Calculated properties

* InGaZnO₄ in a low-density amorphous state at 5.24 g/cm³, O atom (bonded to 1 In and 2 Ga; 3.35 Å from the defect) at interstitial H (charge -1; as H on metal; nearest metals Ga at 1.6 Å, In at 2.0 Å, Ga at 2.9 Å, Ga at 3.1 Å and Ga at 3.1 Å): LAK on r2SCAN geometries (remark: such values missed their lab check; a learned potential made the glass; usually not the lowest form at this charge) ¹⁷O QCC (C_Q) 3.01 MHz
* a-SiO₂ with F at an areal density of 4.1 × 10¹⁴ cm⁻², etch step (*O)SiF3 + HCl(g) → *OH + SiClF3(g) (HCl breaking the last Si-O back bond; once the site has reacted with 1 HF), reaction site: Si, initial bonds to F: 1.56, 1.57 and 1.57 Å, to O: 1.61 Å, bond broken: 1.61 Å, cell area: 1.45 nm²: HSE06-D3(BJ)//r2SCAN+rVV10 with a CCSD(T) cluster correction (remark: not checked against measurements; one patch of a glass that a learned potential made; one site of one small amorphous model; the surface is metastable, as it has a lower form) adsorption energy E_ads before reaction (negative = exothermic) -0.16 eV, relative energy of the separated products (separated reactants = 0) 0.35 eV, reaction energy ΔEr (free reactants to adsorbed products, desorption excluded) 0.01 eV, E_des of the gaseous product 0.35 eV